First-principles data

r2SCAN+rVV10 gives the reaction O-H* + Ru(EtCp)2 → O-Ru(EtCp)* + EtCpH (Ru(EtCp)2 = bis(ethylcyclopentadienyl)ruthenium) at a full inhibitor layer of trimethoxy(propyl)silane (bound by Si(nPr)(OMe)3 + H* → SiC5H13O2* + CH4O; 2.5 per nm²), less one molecule per cell, on amorphous HfO₂ with 6.7 OH/nm² (A = 1.19 nm² per cell) (remark: not checked against measurements; a surface atom is drawn up, over an unknown barrier; one patch of a glass that a learned potential made; the separated products may be too high) an overall energy change of reaction from isolated reactants to isolated products of 3.15 eV.

RPBE//rev-vdW-DF2 predicts that the dissociation of adsorbed MoNBr into adsorbed MoN and Br on Mo/N-terminated β-Mo₂N(001) (remark: the saddle has no imaginary mode on a rigid slab) has a reaction barrier measured from the adsorbed reactant of 0.96 eV.

LDA predicts that polar orthorhombic (Pca21) HfO2 with Sn on 3.12% of the cation sites and uncompensated vacancies on 1.56% of the O sites (stress-free, one quasi-random Hf31SnO63 cell, single domain, axis 1 the long one and 3 along the polarization as counted from fluorite) (remark: not checked against measurements) has a second-order elastic constant C44 of 91 GPa, a second-order elastic constant C55 of 95 GPa and a second-order elastic constant C66 of 132 GPa.

rev-vdW-DF2//r2SCAN+rVV10 gives the reaction [C5H7O2]* + MoO2Cl2 → Cl* + [C5H7O2]MoO2Cl* at a full inhibitor layer of acetylacetone (enol) (bound by Hacac → C5H7O2* + ½ H2; 3.3 per nm²) on bare Mo(110) surface (A = 1.54 nm² per cell) (remark: not checked against measurements; an unconfirmed saddle) an energy of the transition state with respect to the separated reactants of 0.86 eV.

HSE06 predicts that a vacancy on the silicon sublattice in zinc blende SiGe (No. 216) (an ordered alloy, charge -3, spin 1/2, about C2v symmetry, nucleus: Ge with 4 Si at 2.40 to 2.41 Å, 4.16 Å from the atom with the most spin, mean of 4 alike) (remark: the isotropic part lacks core polarization) has a ⁷³Ge isotropic HF parameter a of -6.37 MHz and a ⁷³Ge axial hyperfine parameter b (defined by A∥ = a + 2b) of -1.01 MHz.

r²SCAN gives an O atom (bonded to 2 In and 1 Zn; 3.72 Å from the defect) at an O vacancy holding two H (charge 0; as two H on metals; the missing O was bonded to 3 In; nearest metals In at 1.9 Å, In at 2.2 Å, In at 2.3 Å, Zn at 2.9 Å and Zn at 3.2 Å) in amorphous 4:2:3 indium-gallium-zinc oxide (remark: not checked against measurements; a learned potential made the glass; with the core hole its sign may differ) an O 1s XPS binding energy shift (initial-state approximation) referenced to the mean of all O sites in the defect-free film of -0.35 eV and an initial-state chemical shift of the O 1s XPS binding energy from the same atom's defect-free value of -0.02 eV.

ωB97M-V/SMD//B3LYP-D4 gives aqueous-phase Si–H scission of SiHF₂-H by the HF₂⁻ ion (3 extra explicit H2O, [etchant] = 1 M, associative pathway) (remark: this method missed its lab check; no saddle was found, so a constrained structure stands in for it; in ωB97M-V/SMD it lies below a neighboring minimum, so is no barrier from that side) a Gibbs free energy of the first transition state (Si-F bond formation) relative to the separated reactants at 25 °C of 25.3 kJ/mol.

scalar-relativistic ωB97M-V predicts that the Nb–Cd pair (neutral atoms, isolated) (lowest-energy electronic solution found, vs. two non-interacting atoms) (remark: not checked against measurements) has an interatomic potential energy U(r) at r = 1.3 Å of 62.46 eV, an interatomic potential energy U(r) at r = 1.4 Å of 42.33 eV, an interatomic potential energy U(r) at r = 1.5 Å of 28.86 eV, an interatomic potential energy U(r) at r = 1.6 Å of 19.77 eV, an interatomic potential energy U(r) at r = 1.8 Å of 9.239 eV and an interatomic potential energy U(r) at r = 2 Å of 4.108 eV.

harmonic transition-state theory on RPBE//rev-vdW-DF2 predicts that the surface reaction O₂* → 2 O* over the Al-terminated (100) plane of RuAl (remark: it probably has a faster way to split; the saddle is mainly another motion than the bond's breaking) has a log10(k_1/s⁻¹), forward step, T = 200 °C of 11.5, a log10(k_1/s⁻¹), forward step, T = 300 °C of 11.7, a log10(k_1/s⁻¹), forward step, T = 400 °C of 11.8, a log10 of the site-normalized backward rate constant in s⁻¹ at unit coverages, 300 °C of -18.7 and a log10 of the reactive sticking coefficient at 300 °C of 0.0.

PBE0-D3(BJ)//ωB97X-D3(BJ) gives the RuFCl + F⁺ + 2e⁻ channel in the electron ionization of gas-phase RuF₂Cl (remark: not checked against measurements) a 0 K thermochemical threshold energy of 20.79 eV.

r2SCAN+rVV10 predicts that hexafluoroacetylacetone (enol) adsorbed on 4H-SiC(0001), with one H on each top Si atom (not dissociated, surface concentration 1.02E14 cm-2) has an adsorbate charge state from Bader charge analysis (net charge, electron gain negative) of -0.04 e and a change in vacuum level on adsorption of 0.05 eV.

HSE06//r2SCAN+rVV10 predicts that a single adatom of C on a one-layer-thick MoS₂ sheet (remark: the same calculation in r2SCAN+rVV10 missed its lab check on barriers; the adatom is metastable, as it's lower once it enters or rearranges the surface; it may sink or react before it hops; assumes that the spin changes freely along the path) has an activation energy for adatom hopping along the easiest direction of 1.227 eV.

ωB97M-V/SMD//B3LYP-D4 predicts that the first TS of the aqueous Ga(OH)₂(H₂O)-PH₂ + HBr reaction (Ga-P bond breaking, cluster model of GaP) (3 further explicit waters, etchant at 1 mol/L, its parts already together, a path on which the metal first binds the new group; at this point: Ga-Br forms) has a Wiberg bond order (WBO) of the gallium–phosphorus bond to the leaving group of 0.99, an IAO atomic charge at the Ga centre of 1.03 e, an intrinsic atomic orbital (IAO) charge of the departing phosphorus of -0.17 e and a Wiberg index of the developing Ga···Br bond of 0.21.

r²SCAN predicts that an O atom (bonded to 3 Ga; 3.16 Å from the defect) at interstitial H (charge +1; as a hydroxyl; nearest metals Ga at 2.3 Å, Ga at 2.4 Å, Ga at 2.5 Å, Ga at 2.8 Å and Ga at 3.4 Å) in indium gallium oxide (amorphous, 1 In per 5 Ga) (remark: such values missed their lab check; a learned potential made the glass; includes a lasting rearrangement of the glass) has a ¹⁷O QCC (C_Q) of 5.86 MHz and an asymmetry η_Q of the quadrupole coupling tensor of 0.60.

ωB97M(2)//PBE0-D3(BJ) predicts that the gas-phase reaction Si(CH2tBu)Cl3 → SiCl3 + CH2tBu has a BDE_298 of 385.8 kJ/mol.

PBE0-D3(BJ)//ωB97X-D3(BJ) gives the reaction TeHF(g) + e⁻ → TeH(g) + F⁻(g) (remark: not checked against measurements) a 0 K thermochemical threshold energy of 0.06 eV.

r²SCAN gives a Ga atom (bonded to 4 O; 3.85 Å from the defect) at an O vacancy (charge 0; the missing O was bonded to 1 In and 3 Zn; nearest metals Zn at 1.5 Å, Zn at 1.7 Å, In at 1.9 Å, Zn at 2.5 Å and Zn at 3.6 Å) in amorphous In-Ga-Zn oxide (In:Ga:Zn = 1:1:4) (remark: not checked against measurements; a learned potential made the glass; with the core hole its sign may differ) a Ga 1s XPS binding energy shift (initial-state approximation) referenced to the mean of all Ga sites in the defect-free film of 0.05 eV and an initial-state chemical shift of the Ga 1s XPS binding energy from the same atom's defect-free value of -0.02 eV.

r2SCAN on r2SCAN+rVV10 geometries gives an F atom (in F3S, which has no bond to the surface; bonded to S; one of 3 alike) of reacted SF6 (split into F3S (with no bond to the surface) and 3 × F (on Ru)) on Ru(0001), with a quarter layer of O in hcp hollows (2×2) (coverage 0.99 per nm²) (remark: other products may be lower; a charge-transfer final state, so the main line may lie higher) a Bader charge on F in the core-hole state, including the charge of the hole of 0.02 e and a Bader electron gain ΔN of the adsorbate in response to core ionization (overestimates the transferred charge) of 0.60.

r2SCAN+rVV10 predicts that the band of the Si-O stretch of OH bonded to Si (mixed with the antisymmetric Si-N stretch of NH bonded to two Si; motion of the slab's own bonds; 15 modes per cell) on OH/NH-terminated β-Si₃N₄(0001) (6.0 OH nm⁻², 6.0 NH nm⁻²) (in-plane cell area of 1.5 nm²) (remark: such values missed their lab check in r2SCAN+rVV10) has a position of the band's lowest-lying mode in the harmonic approximation of 880 cm⁻¹, a highest harmonic frequency in the band of 952 cm⁻¹, a harmonic frequency ω seen with the IR field perpendicular to the surface plane of 948 cm⁻¹ and a harmonic frequency for in-plane polarization of 928 cm⁻¹.

DD-PBE0 on r2SCAN geometries predicts that yttrium interstitial in amorphous Si₃N₄ (total charge +1, sample mean over the set of cells) (remark: not checked against measurements; a learned potential made the glass; the guest binds to a flaw of the glass in some cells; a lower path may be missing) has an E_m (10 Å, from lowest-energy site) of 5.76 eV.

r2SCAN+rVV10 gives wurtzite Al0.83Sc0.17N with La on 8.33% of the cation sites (stress-free, one quasi-random Al36Sc8La4N48 cell, uniform polarization reversal through the layered hexagonal structure) a volume per cation site (TS) of 22.42 Å^3, a c/a (TS) of 1.258 and a computed energy gap (at the transition state) of 1.93 eV.

r2SCAN+rVV10//rev-vdW-DF2 gives N₂H₄* → NH₂NH* + H* on Ir(111) at a MeCp precoverage of 1.9 nm⁻² (in-plane cell area 1.61 nm²) (remark: not checked against measurements) a reaction energy with each species adsorbed separately of -0.34 eV.

HSE06-D3(BJ) on r2SCAN+rVV10 geometries gives one O atom on free-standing pristine monolayer h-BN (remark: barely checked against measurements) an adsorption energy E_ads at the most favourable site (referenced to the free atom, positive means bound) of 1.40 eV and an energy relative to ½ O2 (at its deepest site) of 1.28 eV.

HSE06 on r2SCAN geometries predicts that a Ga atom (bonded to 4 O; 3.25 Å from the defect) at interstitial H (charge -1; as H on metal; nearest metals Ga at 1.6 Å, Zn at 1.8 Å, Ga at 2.9 Å, In at 3.0 Å and Ga at 3.2 Å) in InGaZnO₄ (amorphous) (remark: such values missed their lab check; a learned potential made the glass; usually not the lowest form at this charge) has a ⁷¹Ga quadrupole coupling constant (C_Q) of 15.2 MHz.

r2SCAN+rVV10 predicts that the etch step (*Ge)3GeH + HF(g) + H2O(g) → (*Ge)2GeHF + *GeH + H2O(g) (HF breaking the Ge-Ge back bond, with H2O as the proton's relay) on Ge(111), with one H on each top Ge atom (1.25 nm² cell) has a change in outward dipole moment per cell from the initial surface to the transition state of -0.11 e Å, a Hirshfeld (stockholder) charge of the reacting fluorine atom in the activated complex of -0.30 e, a Hirshfeld (stockholder) charge of the reacting oxygen atom in the activated complex of -0.23 e and a Δμ per cell along the outward normal (final minus initial surface, any gaseous product removed) of -0.16 e Å.

r²SCAN predicts that a free-standing (100) slab, 0.44 nm thick, of CoSi (No. 198) (thickness: 8 atomic layers, termination on both faces: Co/Si cut 1.32 Å above the next Co/Si layer, temperature: 300 K, current direction: less conductive in-plane <100>) (remark: not checked against measurements; magnetic here, unlike the bulk, perhaps spuriously; functionals differ widely on its moments) has a G_ball/W of 1.08 G₀/nm, a G_ballistic/A of 0.190 ×10¹⁵ S/m², a ballistic conductance per unit area normalised by its bulk value of 2.89, a σ/σ_bulk (same constant τ) of 4.57 and a G↑/(G↑ + G↓) in the ballistic limit (↑ = majority spin) of 57 %.

ωB97M-V/C-PCM//B3LYP-D4 predicts that the wet-etch step in which aqueous OH⁻ and N(CH₃)₄⁺ together break the Si-Ge bond of the SiGe model SiH₂(GeH₃)-GeH₃ (associative reaction path, 1 M etchant as a preformed complex, 3 added explicit waters) (remark: this method missed its lab check; a structure keeps a stray imaginary mode; the vibrations don't confirm a saddle; ωB97M-V's barriers for Ge and SiGe are far above those from measured etch rates) has a ΔG‡(25 °C, largest rise from reactants or any earlier minimum) of 38.3 kJ/mol and a lg(k/s⁻¹) per bond from Eyring theory at 25 °C and c(preassociated etchant) = 1 mol/L of 6.1.

PBEsol (partly with r2SCAN force constants) + T-matrix and Boltzmann transport gives a zinc-for-gallium substitution in beta-Ga₂O₃ (No. 12) (tetrahedral Ga position, defect charge -1, defect conc. 1E20/cm³, carrier–phonon scattering omitted) (remark: the same calculation in r2SCAN missed its lab check on dopants that give free carriers) an average phonon-defect relaxation rate 1/τ at 1.5 THz, mass mismatch only of 0.0019 ns⁻¹, an average phonon-defect relaxation rate 1/τ at 2 THz, mass mismatch only of 0.0081 ns⁻¹, an average phonon-defect relaxation rate 1/τ at 3 THz, mass mismatch only of 0.064 ns⁻¹, an average phonon-defect relaxation rate 1/τ at 4 THz, mass mismatch only of 0.35 ns⁻¹ and an average phonon-defect relaxation rate 1/τ at 6 THz, mass mismatch only of 0.38 ns⁻¹.

transition-state theory on HSE06-D3(BJ)//r2SCAN+rVV10 with a CCSD(T) cluster correction gives the etch step (*O)SiF3 + CF4(g) → *OCF3 + SiF4(g) (CF4 breaking the last Si-O back bond; once the site has reacted with 2 HF) on fluorine-covered α-cristobalite SiO₂(101) at 4.9 F atoms/nm² (simulation cell of 1.63 nm²) (remark: r2SCAN+rVV10 missed its lab check on barriers) a log10 reaction rate (s⁻¹ per free site, from gas, 1 Torr, 25 °C) of -63.7, a log10 reaction rate (s⁻¹ per free site, from gas, 1 Torr, 250 °C) of -35.9, a log10 reaction rate (s⁻¹ per free site, from gas, 1 Torr, 600 °C) of -20.9 and a base-10 logarithm of the first-order rate constant in s⁻¹ for reaction of the adsorbed reactant at 25 °C of -54.2.

r²SCAN predicts that a Zn atom (bonded to 4 O; 3.99 Å from the defect) (the lower in shift of 2 such) at an O vacancy holding one H (charge -1; as H on metal; the missing O was bonded to 1 In and 3 Zn; nearest metals Zn at 1.5 Å, Zn at 1.7 Å, Zn at 1.8 Å, Zn at 2.6 Å and Zn at 2.9 Å) in indium zinc oxide (amorphous, 1 In per 3 Zn) (remark: not checked against measurements; a learned potential made the glass; metals trap two of the electrons, and in HSE06 such forms are almost never as stable as charge +1; without the cell's charged background, about 0.2 eV higher per unit of positive charge; with the core hole its sign may differ) has a Zn 1s XPS binding energy shift (initial-state approximation) referenced to the mean of all Zn sites in the defect-free film of -0.14 eV and an initial-state chemical shift of the Zn 1s XPS binding energy from the same atom's defect-free value of 0.09 eV.

TASK gives an N vacancy near the Si₃N₄/polar-Al₀.₂₅Ga₀.₇₅N interfaces (1.2 Å into the amorphous Si3N4 from interface 1, the metal face, (0001), of Al0.25Ga0.75N against Si3N4, at a site bonded to 1 Ga + 2 Si) (remark: one site in one model; the same calculation in HSE06 missed its lab check) a Hubbard U of the defect level, U_eff, with q = +2 as the middle charge state of -0.65 eV, a Hubbard U of the defect level, U_eff, with q = +1 as the middle charge state of 2.44 eV and a Hubbard U of the defect level, U_eff, with q = 0 as the middle charge state of 0.14 eV.

HSE06 gives a tungsten-for-aluminum substitution in AlSb (remark: unreliable, as a larger cell changes the relaxation energy greatly) an average phonon energy for electron capture in charge state +1 of 24 meV.